Calculations on the bond scission of adsorbed SiH$_{2}$F$_{2}$ that gives SiHF$_{2}$* and H* on molybdenum (321) with r2SCAN+rVV10//rev-vdW-DF2 (remark: not checked against measurements) yield a Δ$_{r}$E for separately adsorbed species of -0.95 eV.

Calculations on the reaction cod* → cyclo[CCH2CH2CHCHCH2CH2CH]* + H* on Ru(0001) (cod: 1,5-cyclooctadiene) with optB88-vdW//rev-vdW-DF2 (remark: not checked against measurements) yield a Δ$_{r}$E for separately adsorbed species of -0.38 eV.